According to rigid-ion Morse (force field), ordered Mg0.5Zn0.5O (#166) (-2% biaxial strain in the (0001) plane) has a strain-induced change in total energy of 9.044 meV per atom and a half-trace of the in-plane stress tensor (compression negative) of -8.069 GPa.
At the PET-MAD-S 1.6 (machine-learned potential) level, cubic BaZrO3 (+2.4% uniaxial strain along [111], other dimensions held) shows a strain-induced change in total energy of 6.815 meV per atom and a σ_uniaxial (tensile > 0) of 6.019 GPa.
According to r2SCAN meta-GGA, LiSbSe2 (I41/amd) (+1.5% biaxial strain in the (100) plane) has a strain-induced change in total energy of 3.318 meV per atom and a half-trace of the in-plane stress tensor (compression negative) of 1.557 GPa.
At the PET-OMAD-S (machine-learned potential) level, MgZn3S3Se (#160) (+0.5% uniaxial strain along [1-100]) shows a strain-induced change in total energy of 0.115 meV per atom and a σ_uniaxial (tensile > 0) of 0.368 GPa.
According to r2SCAN meta-GGA, wurtzite CdTe (P63mc) (+1.5% uniaxial strain along [1-100]) has a strain-induced change in total energy of 0.835 meV per atom and a σ_uniaxial (tensile > 0) of 0.590 GPa.
According to PET-OMat-S (machine-learned potential), IrPtGe2 (Pmn21) (-0.8% biaxial strain in the (001) plane) has a strain-induced change in total energy of 1.756 meV per atom and a half-trace of the in-plane stress tensor (compression negative) of -2.167 GPa.
According to MACE-MPA-0 (machine-learned potential), Cu3Sn (Pmmn) (-0.8% biaxial strain in the (001) plane) has a strain-induced change in total energy of 0.784 meV per atom and a half-trace of the in-plane stress tensor (compression negative) of -1.098 GPa.
According to optB88-vdW, BeZnO2 (#31) (-1% biaxial strain in the (001) plane) has a strain-induced change in total energy of 0.186 meV per atom and a half-trace of the in-plane stress tensor (compression negative) of -0.877 GPa.
At the GFN1-xTB (tight binding) level, ordered AlP0.4As0.6 (#119) (-1% uniaxial strain along [100]) shows a strain-induced change in total energy of 0.614 meV per atom and a σ_uniaxial (tensile > 0) of -0.923 GPa.
According to PET-MAD-S 1.6 (machine-learned potential), Ta2O5 (Cmmm) (-1.5% biaxial strain in the (010) plane) has a strain-induced change in total energy of 10.05 meV per atom and a half-trace of the in-plane stress tensor (compression negative) of -7.985 GPa.
At the PET-MAD-S 1.6 (machine-learned potential) level, NaMgP (#186) (+2.25% biaxial strain in the (0001) plane) shows a strain-induced change in total energy of 9.441 meV per atom and a half-trace of the in-plane stress tensor (compression negative) of 2.581 GPa.
According to DFT (PBEsol), ScInAl2O6 (P-3m1) (+2% uniaxial strain along [11-20]) has a strain-induced change in total energy of 2.661 meV per atom and a σ_uniaxial (tensile > 0) of 4.103 GPa.
According to Stillinger-Weber (force field), ordered CdS0.5Se0.5 (#24) (-2% biaxial strain in the (001) plane) has a strain-induced change in total energy of 7.275 meV per atom and a half-trace of the in-plane stress tensor (compression negative) of -2.267 GPa.
At the PBEsol+D3(BJ) level, kesterite Cu2HgSnSe4 (+2% biaxial strain in the (001) plane, other dimensions held) shows a strain-induced change in total energy of 7.606 meV per atom and a half-trace of the in-plane stress tensor (compression negative) of 2.430 GPa.
At the MACE-MPA-0 (machine-learned potential) level, Ta6CAsN4 (#6) (+3% uniaxial strain along [100]) shows a strain-induced change in total energy of 3.583 meV per atom and a σ_uniaxial (tensile > 0) of 2.905 GPa.
According to DFT (PBE), HfMoN2 (#164) (+3% biaxial strain in the (0001) plane, other dimensions held) has a strain-induced change in total energy of 33.79 meV per atom and a half-trace of the in-plane stress tensor (compression negative) of 15.76 GPa.
At the DFT (PBEsol) level, Li2TiF6 (#136) (-1.5% biaxial strain in the (001) plane) shows a strain-induced change in total energy of 1.870 meV per atom and a half-trace of the in-plane stress tensor (compression negative) of -1.888 GPa.
According to DFT-LDA, zinc-blende HgSe (F-43m) (-1.2% biaxial strain in the (111) plane) has a strain-induced change in total energy of 2.229 meV per atom and a half-trace of the in-plane stress tensor (compression negative) of -1.065 GPa.
According to rigid-ion Morse (force field), Li4SiGeO6 (Cm) (+2.4% uniaxial strain along [001], other dimensions held) has a strain-induced change in total energy of 2.427 meV per atom and a σ_uniaxial (tensile > 0) of 2.997 GPa.
According to PBE+D3, In2Ga2PSb3 (#38) (+2.4% biaxial strain in the (001) plane) has a strain-induced change in total energy of 6.611 meV per atom and a half-trace of the in-plane stress tensor (compression negative) of 1.525 GPa.
According to MACE-MPA-0 (machine-learned potential), ordered Sn0.4Si0.1Ge0.5 (#44) (+3% uniaxial strain along [010], other dimensions held) has a strain-induced change in total energy of 5.785 meV per atom and a σ_uniaxial (tensile > 0) of 2.148 GPa.
According to PET-OMat-S+D3(BJ) (machine-learned potential), a sheet of SnSO4 (+1% biaxial strain in its plane) has a strain-induced change in total energy of 0.277 meV per atom and a mean normal membrane stress (tension positive) of 0.130 N/m.
At the DFT (PBE) level, ScBa2BiO6 (P4/mmm) (+4.5% biaxial strain in the (001) plane) shows a strain-induced change in total energy of 45.55 meV per atom and a half-trace of the in-plane stress tensor (compression negative) of 9.453 GPa.
At the SevenNet-l3i5 (machine-learned potential) level, ordered Ga0.25In0.75Sb (#38) (+3.6% uniaxial strain along [010], other dimensions held) shows a strain-induced change in total energy of 7.313 meV per atom and a σ_uniaxial (tensile > 0) of 1.827 GPa.